Calculated properties

When half-Heusler BiPdZr (element: Pd) is calculated with r2SCAN, the mean screening shift of the Pd 3d5/2 core level is 0.69 eV.